Computed values

- reaction Ru(cymene)(tmm)(g) + 14 (CH3)2NNH2(g) → Ru(s) + 14 CH3NCH2(g) + 14 HCN(g) + 24 H2(g), cymene: p-cymene, tmm: trimethylenemethane: RPBE//rev-vdW-DF2 (remark: this method missed its lab check, putting depositions too far uphill) reaction energy (electronic) 20.11 eV, ΔG_rxn (200 °C, each gas at 1 bar) -12.53 eV, ΔG_rxn (300 °C, each gas at 1 bar) -17.88 eV, ΔG_rxn (400 °C, each gas at 1 bar) -23.30 eV
- the reaction Mo(PF3)6(g) + 18 CH3CH2OH(g) → Mo(s) + 18 CH3CHO(g) + 6 PH3(g) + 18 HF(g): r2SCAN+rVV10//rev-vdW-DF2 (remark: this method missed its lab check, putting depositions too far uphill) reaction energy (electronic) 31.26 eV, ΔG_rxn (200 °C, each gas at 1 bar) 10.52 eV, ΔG_rxn (300 °C, each gas at 1 bar) 6.96 eV, ΔG_rxn (400 °C, each gas at 1 bar) 3.39 eV